The (111) surface of EuPd3 [Pm-3m] (4.7 Å film) was studied in r2SCAN, where its net magnetic moment equals 1.58 μB per atom. A (100) slab of Ge2 Mn2 Yb1 [I4/mmm] (slab thickness = 3.9 Å) was studied in PBEsol+SOC (remark: 4f moments left out), where its net magnetic moment equals 1.21 μB per atom. Within r2SCAN, La1 Mo2 O8 Y1 [I-4m2] is found to have a net magnetic moment of 0.17 μB per atom. A (110) slab of CsCl-type UAs (slab thickness = 14.6 Å) was studied in LDA, where its net magnetic moment equals 1.22 μB per atom. Within PBEsol, the (101) surface of VCr4Al [P4/mmm] (8.2 Å film) is found to have a net magnetic moment of 0.00 μB per atom. Within PBEsol, a (100) slab of Fe2 Ge1 Mn1 N1 [I4/mcm] (slab thickness = 5.1 Å) (remark: not the ground state; doubtful) is found to have a net magnetic moment of 0.91 μB per atom. Fe1 Pd3 [I4/mmm] was studied in WC, where its net magnetic moment equals 1.01 μB per atom. In the lab, Fe1 Pd3 (Cu3Au type, Pm-3m) shows a saturation moment per atom of 1.09 μB (0 K, ordered state). Within r2SCAN+SOC, a (10-10) slab of Cu7 Ni2 [P-31m] (slab thickness = 3.7 Å) is found to have a net magnetic moment of 0.14 μB per atom. The (001) surface of CsMoO3 [P21/m] (14.2 Å film) was studied in BLYP, where its net magnetic moment equals 0.20 μB per atom. A film, in (100) orientation, of Ag1 Ba1 Cu1 Sb2 (thickness ≈ 7 Å, indices referred to the ordered cell, Co substituted for the outermost Cu) was studied in HISS, where its net magnetic moment equals 0.27 μB per atom. The (10-10) surface of NbMnAs [P-62m] (11.1 Å film) was studied in HSE12s (remark: not the ground state), where its net magnetic moment equals 1.12 μB per atom. Within r2SCAN, a (010) slab of Co2 Cu1 F8 Sr1 [Cmmm] (slab thickness = 7.2 Å) (remark: doubtful) is found to have a net magnetic moment of 0.58 μB per atom.